DFT results

With PBEsol+D3(BJ), we obtain for LiBeP in P4/nmm (+0.75% uniaxial strain along [001]) a harmonic mean of the directional hole effective masses of 0.345 mₑ, a total energy per atom referenced to zero strain of 0.216 meV/atom and a stress along the uniaxial loading direction (positive for tension) of 0.923 GPa.
With AM05, we obtain for ordered BaS0.2Se0.8 in Immm, #71 a harmonic mean of the directional hole effective masses of 0.510 mₑ.
Calculations on CsKScInCl6 in R3 with GGA-PBEsol (remark: doubtful) yield a harmonic mean of the directional hole effective masses of 0.935 mₑ.
With r²SCAN, we obtain for BiCd3ClI2 in Pm, #6 a harmonic mean of the directional hole effective masses of 0.126 mₑ.
Calculations on In3Ir3ZrHf2Mg3 in Imm2, #44 with r²SCAN (remark: doubtful) yield a harmonic mean of the directional hole effective masses of 0.544 mₑ.
With GGA-PBEsol, we obtain for VNbGaCrO8 in Cm, #8 (remark: doubtful) a harmonic mean of the directional hole effective masses of 4.314 mₑ.
Calculations on HgBe7S5Se3 in P3m1 with GAM yield a harmonic mean of the directional hole effective masses of 0.758 mₑ.
Calculations on Al2GaAsP2 in Cm, #8 with MGGAC yield a harmonic mean of the directional hole effective masses of 0.342 mₑ.
Calculations on PbBaCl4 in P4/mmm, #123 with optB88-vdW yield a harmonic mean of the directional hole effective masses of 1.554 mₑ, a Hill-averaged shear modulus G_H of 10.58 GPa, a VRH Young's modulus of 28.87 GPa, a C11 of 50.19 GPa and a C12 of 32.89 GPa.
With LMBJ, we obtain for Cd2SrO3 in Immm, #71 a harmonic mean of the directional hole effective masses of 1.329 mₑ.
With HSE, we obtain for SnIn2Te3S2 in P1, #1 a harmonic mean of the directional hole effective masses of 1.054 mₑ.
Calculations on VAu3S3Se in R3m, #160 with vdW-DF3-opt1 yield a harmonic mean of the directional hole effective masses of 0.560 mₑ.
Calculations on InScYN3 in Imm2, #44 with r2SCAN+rVV10 (remark: doubtful) yield a harmonic mean of the directional hole effective masses of 0.625 mₑ.
With LDA, we obtain for YKSSe in R3m, #160 a harmonic mean of the directional hole effective masses of 0.458 mₑ.
With r²SCAN, we obtain for In2YNaBr6 in R3, #146 (remark: doubtful) a harmonic mean of the directional hole effective masses of 2.854 mₑ.
Calculations on IrRbSe2 in P-3m1, #164 with GGA-PBEsol yield a harmonic mean of the directional hole effective masses of 0.869 mₑ, a Hill-averaged shear modulus G_H of 34.04 GPa, a VRH Young's modulus of 86.60 GPa, a C11 of 130.3 GPa and a C12 of 46.16 GPa.
With GGA-PBEsol, we obtain for SnZn4Se5 in I-4m2 a harmonic mean of the directional hole effective masses of 0.725 mₑ.
With TM, we obtain for MgAg2I4 in P-42m, #111 a harmonic mean of the directional hole effective masses of 0.653 mₑ.
Calculations on Sr2Ba2AsSbI2 in P2/m, #10 with GGA-PBEsol (remark: doubtful) yield a harmonic mean of the directional hole effective masses of 0.554 mₑ.
Calculations on SnPbAg2Cl6 in R3, #146 with GGA-PBEsol (remark: doubtful) yield a harmonic mean of the directional hole effective masses of 1.400 mₑ.
With GGA-PBEsol, we obtain for AsVO4 in I4_1/amd, #141 a harmonic mean of the directional hole effective masses of 0.535 mₑ.
Calculations on Al2PSbO8 in Cmmm, #65 with MGGAC yield a harmonic mean of the directional hole effective masses of 1.480 mₑ.
Calculations on LuLaSi2O7 in C2, #5 with MGGAC (remark: doubtful) yield a harmonic mean of the directional hole effective masses of 2.013 mₑ.
With LDA, we obtain for ordered AlP0.8Sb0.2 in I-4, #82 a harmonic mean of the directional hole effective masses of 0.318 mₑ.